According to r²SCAN, the Pd-Cu-Zn compound PdCu2Zn5 (space group I4/mmm) has an E_form of -0.2 eV per atom.
At the r2SCAN+rVV10 level, the titanium selenide TiSe5 (space group Cmcm) shows an E_form of -0.6 eV per atom.
At the r²SCAN level, the Nd-Ir compound Nd5Ir2 (space group C2/c) shows an E_form of -0.6 eV per atom.
At the r2SCAN+rVV10 level, the hafnium tungsten oxide HfWO4 (space group C2/m) shows an E_form of -2.9 eV per atom.